Simulation summary

DFT-r2SCAN predicts that CN₂Ti₂Zr in P3m1 has a DOS near E_F (about ±0.2 eV) of 0.358 states/eV per atom. DFT-PBEsol predicts that Al₆LuTh in P6̄m2 has a volume of 19.7 Å³ per atom. DFT-PBEsol predicts that the ordered Sc₀.₈In₀.₂N(100) surface in C2/m (18.4 Å film) has a WF of 3.40 eV. DFT-PBE predicts that Yb_Ti in titania (TiO₂) in Fd3̄m (12.5% Yb) has a M_tot per cell of 2 μ_B and a highest spin moment of any atom of 0.935 μ_B. SCAN gives Si_Ga in CuPt-ordered Ga₀.₅Al₀.₅As in R3m (1 in 7) (remark: doubtful: it includes the strain energy of another functional's geometry) a substitutional energy of 1.66 eV. BLYP gives 4H-silicon carbide a calculated VBM–CBM gap of 2.53 eV. Experimentally, it has a band gap of 3.3 eV (4H, indirect). PET-MAD-S 1.6+D3(BJ) (machine-learned potential) predicts that a 2D sheet of bismuth(III) telluride (Bi₂Te₃) in R3̄m (1 layer) has a cleavage energy E_cl of 0.33 J m⁻². DFT-PBEsol gives a 2D sheet of HfS₂Se₂Sn a lattice parameter a of 3.666 Å, a b lattice parameter of 6.505 Å and a vertical distance between the top and bottom atoms of 3.226 Å. DFT-PBE gives ordered Hf₀.₅Ti₀.₅SSe in Pm (remark: doubtful: it includes the strain energy of another functional's geometry) a ΔE_f of -1.30 eV per atom. PET-OMat-S (machine-learned potential) predicts that Al₃BIn₂N₆ in P1 has a Voigt–Reuss–Hill shear modulus of 109.5 GPa, an E_Hill of 273.8 GPa, a highest zone-center phonon frequency of the computed cell of 782.0 1/cm, a ΔE_mix vs. Cm AlInN₂ and Cm AlBN₂ of 40.49 meV per atom, a Poisson's ratio (Hill) of 0.250 and a v_L (polycrystal) of 8.072 km/s. DFT (LDA) gives HfWN2 in P-6m2 a lattice parameter a of 2.900 Å, a cell length c of 5.804 Å, a calculated density of 15.34 g/cm3, an average nearest-neighbor distance of 2.175 Å and a shortest interatomic distance d_min of 2.132 Å. HSEsol gives a 2D sheet of ordered Hf₀.₅Zr₀.₅NCl (remark: doubtful) an electron affinity of 4.26 eV. PET-OMAD-S (machine-learned potential) gives the (010) surface of InGa3AlAs5 in Cm (4.1 Å film) a specific surface energy of 0.55 J m⁻². DFT-PBE gives the (101) surface of CoSn2 in I4/mcm (6.2 Å film) an average nearest-neighbor distance of 2.611 Å, a slab thickness between the outermost nuclei of 4.789 Å and a shortest interatomic distance d_min of 2.561 Å. DFT-PBEsol predicts that ordered Mg₀.₂Zn₀.₈S in Imm2 has a ΔE_f of -0.94 eV per atom. PBE0@PBE gives In4GaAlN6 in Cm a calculated smallest valence-to-conduction band gap at the same k-point of 2.245 eV. DFT (LDA) predicts that N_O (next to 1 Pd) in O₃PdSr₂ in Immm (1 in 15) (remark: doubtful: the moment doesn't fit the electron count, so bands are partly filled on this k-mesh) has a calculated energy of the lowest unoccupied state relative to the highest occupied state of 0.000 eV. DFT-PBEsol gives neutral V_In (site 1 of 3) in AlGa₂In₃N₆ in P3m1 (36-atom cell) a M_tot per cell of 2.902 μ_B and a highest spin moment of any atom of 0.488 μ_B. PW91 gives the AsK₄PZn(112̄0) surface in R3m (5.6 Å film) a calculated VBM–CBM gap of 0.98 eV. DFT-PBEsol predicts that the BInP₂(112̄0) surface in R3m (3.6 Å film) has an ionization energy of 5.41 eV. DFT-PBEsol gives AgBi₂IrLu₂ in R3m a lattice parameter a of 4.682 Å and a cell length c of 22.87 Å. DFT-PBE predicts that Nb_Ti (site 3 of 3) in Al₂C₄Cr₃Ti₃ in P3m1 (16.7% Nb) has a DOS near E_F (about ±0.4 eV) of 0.628 states/eV per atom, a spin polarization near the Fermi level of 28.96 %, a M_tot per cell of 6.434 μ_B and a highest spin moment of any atom of 1.486 μ_B. DFT-PBE gives cesium hexachloroiridate (Cs₂IrCl₆) in Fm3̄m a DOS near E_F (about ±0.2 eV) of 0.744 states/eV per atom, a spin polarization near the Fermi level of -84.70 % and a highest spin moment of any atom of 0.557 μ_B. rev-vdW-DF2 predicts that a neutral Se vacancy in GeSnSSe in R3m (28-atom cell, from the pure elements) has an E_f of 2.37 eV. PBE+D3(BJ) gives Sn2SSeTe2 in P3m1 a DOS near E_F (about ±0.4 eV) of 0.377 states/eV per atom. MACE-MPA-0 (machine-learned potential) predicts that the (110) surface of B2 NiAl in Pm-3m (10.2 Å film) has a specific surface energy of 1.57 J m⁻². HSEsol predicts that bismuth oxyselenide (Bi₂O₂Se) in I4/mmm has a calculated smallest valence-to-conduction band gap at the same k-point of 2.181 eV. DFT (LDA) gives a sheet of TiPd2Te4Se2 in P3m1 (2 layers) a DOS near E_F (about ±0.2 eV) of 0.547 states/eV per atom. rSCAN gives titanium mononitride (TiN) a DOS near E_F (about ±0.4 eV) of 0.408 states/eV per atom. DFT-PBEsol predicts that the (0001) face of quartz (silicon dioxide) in P3₂21 (10.9 Å film) has a specific surface energy of 2.38 J m⁻². When SiO2 (quartz, P3121) is measured, the mean surface energy is 0.78 J/m² (powder). DFT-r2SCAN gives gallium antimonide (GaSb) a volume of 28.8 Å³ per atom. WC predicts that O₁₂Pb₂SnSr₂Ti₂Zr in I4mm (remark: doubtful) has a directional harmonic mean hole mass ⟨1/m_h*⟩⁻¹ of 1.551 m_0.